Computed values

Zr3PbSr2O9 (P4/mmm, no. 123), under 4 GPa by LAK → directional harmonic mean hole mass ⟨1/m_h*⟩⁻¹ 1.658 m_e
CuAu-ordered Ga2AsSb (P-4m2), +4.5% uniaxial strain along [001] by DFT-PBE → ΔE vs. the undeformed cell 10.13 meV/atom
half-Heusler PtScSb by GW (G₀W₀@PBEsol) → computed energy gap 0.80 eV
WGePbO6 (P2, no. 3), under 0.5 GPa by DFT-PBEsol → atomic volume 19.4 Å³ per atom